First-principles data

When Fm-3m TiN(100) on Fdd2 Sr3As4(010) is calculated with r2SCAN+rVV10 (remark: this method failed a lab check: work of separation), the work of interfacial separation is 0.653 J m⁻².

We ran r2SCAN+rVV10 on ErMg(100) [Pm-3m]/Cr₅B₃(001) [I4/mcm] and found that its work of interfacial separation is 4.26 J m⁻², its smallest cross-interface atomic separation is 2.70 Å and its contact potential across the interface is -2.35 eV.

When the Cu(110) [Fm-3m]/RbTmO₂(10-14) [R-3m] interface, coincidence cell 2 is calculated with r2SCAN+rVV10 with HSE06 band edges (remark: this method failed a lab check: a barrier's change between two metals on one substrate; 4f levels left out), the n-SBH is 1.75 eV and the p-SBH is 3.37 eV.

We ran DFT-r2SCAN on Yb on CdSe(10-10) and found that its specific interfacial energy is -3.45 J m⁻².

We ran r2SCAN+rVV10 on Li₃N(10-10) [P6/mmm]/ZnS(110) [F-43m] and found that its work of interfacial separation is 1.03 J m⁻², its smallest cross-interface atomic separation is 1.93 Å and its interface dipole barrier is -1.13 eV.

When the GdSb(100) [Fm-3m]/PbS(100) [Fm-3m] interface is calculated with r2SCAN+rVV10 with HSE06 band edges (remark: this method failed a lab check: a barrier's change between two metals on one substrate; 4f levels left out), the p-SBH is 0.900 eV.

We ran r2SCAN+rVV10 on Pm-3m LaSn3(111) on Fm-3m Mg2Ge(111) (remark: this method failed a lab check: work of separation) and found that its work of interfacial separation is 0.852 J m⁻².

When K₂Te(111) [Fm-3m] deposited on GaN(11-20) [P6₃mc] is calculated with r2SCAN+rVV10 with HSE06 band edges, the ΔEv (K₂Te relative to GaN) is 0.919 eV and the ΔEc (K₂Te relative to GaN) is 0.501 eV.

We ran DFT-HSE06 on Ca₆Sn₂O (space group Fm-3m, no. 225) and found that its calculated band-gap energy is 0.65 eV.

When SiGe(110) [F-43m] deposited on CuAlO₂(10-10) [P6₃/mmc] is calculated with r2SCAN+rVV10 with HSE06 band edges, the ΔEv (SiGe relative to CuAlO₂) is 1.75 eV and the ΔEc (SiGe relative to CuAlO₂) is -0.746 eV.

We ran r2SCAN+rVV10 with HSE06 band edges on Sr₃Sn₂O₇(100) [Cmcm] deposited on RuS₂(100) [Pa-3] and found that its ΔEv (Sr₃Sn₂O₇ relative to RuS₂) is -0.757 eV and its ΔEc (Sr₃Sn₂O₇ relative to RuS₂) is 1.62 eV.

We ran r2SCAN+rVV10 with HSE06 band edges on the NbN(10-10) [P-6m2]/Cu₂O(110) [Pn-3m] interface (remark: this method failed a lab check: a barrier's change between two metals on one substrate) and found that its n-SBH is 1.11 eV and its p-SBH is 0.839 eV.

When the TiN(100) [Fm-3m]/TiP₂S₆(110) [Fdd2] interface is calculated with r2SCAN+rVV10 with HSE06 band edges (remark: this method failed a lab check: a barrier's change between two metals on one substrate), the n-SBH is 0.353 eV and the p-SBH is 1.97 eV.

We ran r2SCAN+rVV10 on TiTc(110) [Pm-3m]/Cu(110) [Fm-3m], coincidence cell 2 and found that its work of interfacial separation is 3.97 J m⁻², its smallest cross-interface atomic separation is 2.47 Å and its contact potential across the interface is 0.0865 eV.

We ran DFT-HSE06 on Ba₂CaP₂ (space group Cmcm, no. 63) and found that its minimum direct CB1–CB2 splitting near the CBM (HSE06, up to 5 eV) is 0.26 eV.

We ran r2SCAN+rVV10 on HgCdTe₂(100) [P-4m2] [zincblende (110)]/SrN₂O₆(110) [Pa-3] and found that its work of interfacial separation is 0.285 J m⁻², its smallest cross-interface atomic separation is 2.39 Å and its interface dipole barrier is -0.108 eV.